Calculated properties

compound  space group  system  theory  remark  result  measured
AlBeAsTe  P3m1, No. 156  temperature: 300, grain: 20  r2SCAN meta-GGA  -  lattice thermal conductivity along c at 300 K by the Boltzmann equation in r2SCAN 37.83 W/(m K)  -
ScCsP2S6  P312, No. 149  -  r2SCAN+rVV10  -  formation energy -1.07 eV per atom  -
GaCs6Sb3  P2_1/m, No. 11  -  HSE06+D3  -  theoretical least direct gap 1.55 eV; density 4.98 g/cm³; energy above competing phases -58 meV/atom  -
Na5Ca4As4O16F  I-4, No. 82  -  HSE06 hybrid DFT  -  theoretical least direct gap 5.72 eV  -
WTiO4(20-1) slab  C2/m, No. 12  -  r2SCAN+rVV10  -  work function 4.82 eV  -
Hf4N5  I4/m, No. 87  -  r2SCAN meta-GGA  -  magnetic moment 0.00 μB per atom  -
manganotapiolite (manganese(II) tantalate)  -  -  PBEsol+U  without LO-TO splitting  highest zone-center phonon 869 cm⁻¹  -
Mg2CaSb2  Fdd2, No. 43  -  DD-r2SCANH with spin-orbit coupling  -  theoretical band gap 1.18 eV  -
Ni4FeGd(021) slab  Cmmm, No. 65  -  r2SCAN meta-GGA  -  surface energy 2.14 J/m²  -
Fe4Co3Ni  Im-3m  -  r2SCAN meta-GGA  -  largest atomic moment 3.09 μB; magnetisation 2.33 T; size of the spin polarisation at Fermi level 67 %; lead of parallel spins over the best other order 175 meV per magnetic atom  -
MoNb4ScB12(10-16) slab  P6/mmm, No. 191  -  r2SCAN meta-GGA  -  work function 4.36 eV  -
RbB18N21  Pm, No. 6  -  r2SCAN+rVV10  -  magnetic moment 0.00 μB per atom  -
HfSc2LiO2N2  Pmmm, No. 47  -  r2SCAN meta-GGA  -  contrast of the reflectance between polarisations at 633 nm 47 points; mean ε2 of the transitions between bands from 800 to 2500 nm 1.1; mean absorption of a small sphere in water from 700 to 1350 nm 34.8 μm² per μm³; mean absorption of a small sphere in water from 400 to 700 nm 14.6 μm² per μm³  -
Ga9ZnV4  Cmmm, No. 65  -  r2SCAN meta-GGA  -  theoretical band gap 0.00 eV  -
Tl6TeO12  R-3, No. 148  temperature: 300  r2SCAN meta-GGA  -  share of the heat-carrying phonons' scattering that is by four-phonon collisions at 300 K by the Boltzmann equation in r2SCAN 11.3 %; free path beyond which half of the heat is carried at 300 K by the Boltzmann equation in r2SCAN 51.5 nm  -
PbKAs(001) slab  Pnma, No. 62  -  r2SCAN+rVV10  -  surface energy 0.26 J/m²  -
Zn3TeSe2  Imm2  -  r2SCAN meta-GGA  -  magnetic moment 0.00 μB per atom  -
(NOF2)(BF4)  P1  -  r2SCAN+rVV10  -  volume 11.0 Å³ per atom  -
Sn8LiRb4TeBr3Cl16  P1, No. 1  -  HSEsol  -  static dielectric constant 26.6  -
NiTiGe half-Heusler(111) slab  -  spin polarisation off  r2SCAN+rVV10  -  surface energy 2.34 J/m²  -
FeNiPt  Imm2  -  r2SCAN meta-GGA  -  formation energy -0.23 eV per atom  -
LiO3  Imm2  -  r2SCAN meta-GGA  -  largest atomic moment 0.28 μB; magnetisation 0.00 T  -
Ga2GeO5  C2/m, No. 12  -  HSEsol  -  theoretical least direct gap 4.80 eV; density 5.35 g/cm³; energy above competing phases 28 meV/atom  Ga2GeO5 (Pnnm): density 4.98 g/cm³
In3CuRu2Zr3  P-62m, No. 189  -  anisotropic Eliashberg theory in r2SCAN  -  superconducting temperature by anisotropic Eliashberg theory in r2SCAN 1.0 K  -